First-principles data

Within HSE06, mercury at the zinc position (Hg_Zn) in tetragonal VNi₂Zn (P4/mmm) (1 out of 8) is found to have a density of states within about 0.4 eV of the Fermi level of 0.444 states/eV per atom.